First-principles data

| Compound | Symmetry | Theory | Result |
|---|---|---|---|
| tetragonal Zr₃HfCN₃ | P4/mmm | DFT-LDA | theoretical band gap 0.00 eV |
| trigonal Co₆Pt₂SiGe₃ | P3m1 | DFT (PBEsol) | net magnetic moment μ 0.16 Bohr magnetons per atom |